Simulation summary

a-TiSi2O6, one CH4 molecule, at one cell's bottleneck, in a ring of 1 Ti, 5 Si and 6 O atoms, centred 1.81 Å from the nearest atom of the undisturbed glass, closest contact H to O 2.07 Å, at the transition state by r2SCAN+rVV10 (remark: a learned potential made the glass) -> total Bader charge of the molecule 0.01 e, max. bond length (molecule) 1.089 Å, max. atomic displ. (host atoms) 0.79 Å, deformation energy of the glass 0.80 eV